Ru in P63/mmc, no. 194, compression ∥ [2-1-10], all other σij = 0 by r2SCAN (remark: past the first instability in r2SCAN) => elastic strain energy per atom under a compressive strain of 14% 648.5 meV/atom, elastic strain energy per atom under a compressive strain of 15.3% 791.7 meV/atom, elastic strain energy per atom under a compressive strain of 16% 870.0 meV/atom, elastic strain energy per atom under a compressive strain of 16.2% 898.1 meV/atom, elastic strain energy per atom under a compressive strain of 16.5% 925.7 meV/atom, elastic strain energy per atom under a compressive strain of 17% 979.4 meV/atom
gaseous AlMe3(OH2)⁻, doublet, anion of: aquatrimethylaluminium by ωB97X-D3(BJ) (remark: more diffuse functions might bind the anion more) => zero point energy (ZPE) 3.508 eV